Nb1 O4 Ti1 (space group Pc) was studied in PET-OMat-S (machine-learned potential), where its Θ_D (elastic) equals 624.0 K.